DFT results

Calculations on a sheet of Mo3WSe8 with Stillinger-Weber (force field) (remark: doubtful: the cell and its end members may not have kept one structure) yield a mixing energy relative to isostructural MoSe2 and WSe2 sheets of 0.234 meV/atom. Calculations on a two-dimensional crystal of MoW3Se8 with PBEsol (remark: doubtful: the cell and its end members may not have kept one structure) yield a mixing energy relative to isostructural MoSe2 and WSe2 sheets of -1.248 meV/atom.